Simulation summary

Compound & Space group & Functional & Result \\
\hline
magnesium niobium germanide (MgNbGe) & P4/nmm & r²SCAN & bare conduction-electron plasma energy E_p 4.03 eV; lowest of the three principal unscreened plasma energies 1.67 eV; lowest plasmon excitation energy 16.94 eV; solar absorptivity of the opaque material 52 %; VLT (10 nm film) 21 %; width of the hyperbolic frequency range 0.37 eV \\
LaNiRhGaSn & P4/nmm & r²SCAN & bare conduction-electron plasma energy E_p 3.89 eV; lowest of the three principal unscreened plasma energies 3.43 eV; lowest plasmon excitation energy 13.18 eV; plasmonic quality factor −ε_1/ε_2 at 633 nm 0.06; solar absorptivity of the opaque material 43 %; VLT (10 nm film) 28 % \\
NiPd2Cu & P4/mmm & r²SCAN & bare conduction-electron plasma energy E_p 6.01 eV; lowest of the three principal unscreened plasma energies 5.84 eV; plasmonic quality factor −ε_1/ε_2 at 633 nm 0.63; solar absorptivity of the opaque material 30 %; VLT (10 nm film) 24 %; width of the hyperbolic frequency range 0.00 eV \\
intermetallic SrRh4Bi12 & Im-3 & r2SCAN+rVV10 & bare conduction-electron plasma energy E_p 2.36 eV; lowest plasmon excitation energy 14.63 eV; plasmonic quality factor −ε_1/ε_2 at 633 nm 0.01; solar absorptivity of the opaque material 40 %; VLT (10 nm film) 15 %; mean imaginary part of the interband dielectric function from 800 to 2500 nm 38 \\